Simulation summary

Q: What does HISS give for a Se vacancy near the interface of amorphous HfO2 on monolayer WSe2 (1.6 Å into the monolayer WSe2 from interface 1) (remark: one site in one model; shallow levels aren't counted)?
A: The stable charge state with the Fermi level at the VBM of monolayer WSe$_{2}$ is 0.00 e and the q$_{stable}$ (E$_{F}$ = E$_{CBM}$ of monolayer WSe$_{2}$) is -2 e.